AlMoSr4O8 (Cmmm), neutral oxygen vacancy defect (VO) (next to 1 Al), 28-site supercell | DFT-r2SCAN | DOS near EF (about ±0.4 eV): 0.161 states/eV per atom | DOS spin polarization near EF: 93.26 % | total spin magnetic moment of the cell: 4 μB